First-principles data

* pristine W(110), band of the C-H stretch of CH bonded to two C and W (mixed with the C-H stretch of CH bonded to two C and two W; 2 modes per cell) at the reacting site after the step RuCp2 → Ru(C5H5)* + C5H5*, 1.1 nm² cell: r2SCAN+rVV10 (remark: not checked against measurements; the product may have lower forms) infrared intensity I⊥ (per cell, field perpendicular to the surface plane) 1.3 km/mol